DFT results

compound & space group & system & method & remark & result & experimental value \\
\hline
Mg2GeSiN4 & Pc & - & GGA-PBE & - & atomic volume 11.4 Å³/atom & - \\
Al5P2As3 & I-4m2 & (100) surface, 7.9 Å film & r²SCAN & - & theoretical VBM–CBM gap 1.55 eV & - \\
orthorhombic Sr$_{3}$Ca$_{5}$In$_{2}$Bi$_{2}$ & Fmm2 & - & PET-OMat-S (machine-learned potential) & - & atomic volume 36.9 Å³/atom & - \\
Sn3GeC4 & - & sheet & SevenNet-0 (machine-learned potential) & - & formation energy 1.39 eV atom⁻¹ & - \\
orthorhombic VSn$_{2}$ & Fddd & (010) slab, thickness t = 7.1 Å & r²SCAN & - & vacuum work function 4.18 eV & - \\
wurtzite GaP & P63mc & (11-20) surface, 3.8 Å film & RPBE+D3 & doubtful: it includes the strain energy of another functional's geometry & surface energy 0.78 J/m² & GaP (zinc-blende, F-43m): surface energy = 1.9 J/m² ((110) face) \\
trigonal Nb$_{6}$CN$_{2}$ & P$\bar{3}$m1 & neutral vacant N site, 36 atoms per supercell & GGA-PBEsol & - & density of states N(E) averaged over approximately E$_{F}$ ± 0.4 eV 0.543 states/eV per atom & - \\
monoclinic Mo$_{2}$WS$_{6}$ & Cm & - & GFN1-xTB (tight binding) & doubtful: it relaxed to a cell whose proportions differ from the given one's by over 8% & atomic volume 17.3 Å³/atom & - \\
SrPd4Pt & Cmmm & - & GGA-PBE & - & atomic volume 19.0 Å³/atom & - \\
InGa4As5 & R3m & Mg substituting for Ga (site 1 of 4), 1 in 16 & GGA-PBE & doubtful: it includes the strain energy of another functional's geometry & ΔE$_{sub}$ 0.34 eV & - \\
rhombohedral CuZnSe$_{2}$ & R3m & (11$\bar{2}$0) slab, thickness t = 7.8 Å & r²SCAN & - & theoretical VBM–CBM gap 0.00 eV & - \\
tetragonal SrCaPCl & P4/mmm & - & revPBE+D3(BJ) & - & theoretical VBM–CBM gap 0.45 eV & - \\
hexagonal In$_{2}$GaAlO$_{6}$ & P$\bar{6}$m2 & Sn-for-In substitution, 1 of 6 replaced & r²SCAN & doubtful: it includes the strain energy of another functional's geometry & ΔE$_{sub}$ 1.44 eV & - \\
hcp Ag & P63/mmc & (0001) surface, 7.1 Å film & r²SCAN+D3(BJ) & doubtful & vacuum work function 4.51 eV & Ag (Fm-3m): work function = 4.7 eV (mean of literature values) \\
monoclinic CrPS$_{4}$ & C2/m & ultrathin sheet, number of layers: 2 & r²SCAN+rVV10 & - & IP 6.10 eV & - \\
cubic TiRuTe & F$\bar{4}$3m & Sb-for-Te substitution, 1 of 8 replaced & optB88-vdW & doubtful & total spin magnetic moment of the cell 0.351 Bohr magnetons; largest atomic spin magnetic moment 0.070 Bohr magnetons & - \\
tetragonal Li$_{2}$AlInTe$_{4}$ & I$\bar{4}$ & - & MACE-MPA-0 (machine-learned potential) & - & formation energy -0.70 eV atom⁻¹ & - \\
tetragonal Fe$_{2}$CoNi & P4/mmm & - & GGA-PBEsol & without LO-TO splitting & maximum zone-center phonon frequency (no LO-TO splitting) 258 cm^-1 & - \\
rock-salt ZrC & Fm-3m & (110) surface, 6.6 Å film & LDA & doubtful: it includes the strain energy of another functional's geometry & surface energy 3.54 J/m² & ZrC (Fm-3m): mean surface energy = 0.9 J/m² \\
orthorhombic ordered Zr$_{0.25}$Ti$_{0.75}$N & Cmmm & neutral N interstitial, 32-atom cell, chemical potentials of the pure elements & r²SCAN & doubtful: it includes the strain energy of another functional's geometry & ΔE$_{f}$ 3.03 eV & - \\
hexagonal close-packed Zr & - & (0001) slab, thickness t = 15.4 Å & GGA-PBE & - & surface energy 1.60 J/m² & Zr (α (hcp), P63/mmc): mean surface energy = 1.9 J/m² \\
rhombohedral AlIn$_{3}$Ga$_{4}$As$_{8}$ & R3m & - & GGA-PBEsol & - & mass density 5.237 g/cc; mean nearest-neighbor separation 2.485 Å; a 8.236 Å; c lattice constant 20.23 Å; mean nearest-neighbour (NN) distance of indium for a coordination number of 4 2.594 Å; mean nearest-neighbour (NN) distance of aluminum for a coordination number of 4 2.474 Å & - \\
tetragonal ordered Si$_{2.5}$Ge$_{0.5}$C & P$\bar{4}$2m & - & LDA & - & bulk modulus K 133 GPa & - \\
B3 BeTe & - & - & GLLB-SC & - & theoretical VBM–CBM gap 2.98 eV & band gap = 2.8 eV (zinc blende, 300 K, indirect, optical reflection) \\